DFT results

rev-vdW-DF2 gives SiHCl2/Si-terminated TaSi2(10-12) with an F precoverage of 15.7 nm⁻² (lateral cell area: 1.53 nm²) (remark: the surface itself rearranges; the layer rearranges into a lower form than its reference; the layer has a lower arrangement that the search missed; the search may have missed a lower arrangement of the layer; may include a further rebuilding of the surface) a shortest bond from adsorbate Si to surface Si of 2.40 Å, a longest Cl-Si bond length within the adsorbate of 2.06 Å and a Si-H bond length within the adsorbate of 1.49 Å.